Q: What does r2SCAN give for RbZn4P2As (P4/mmm, no. 123)?
A: The hole effective mass (harmonic mean over directions) is 0.325 mₑ.

Task: estimate the BLYP result for disodium hexafluorotitanate (P-62m, no. 189).
Answer: m_e* 2.82 mₑ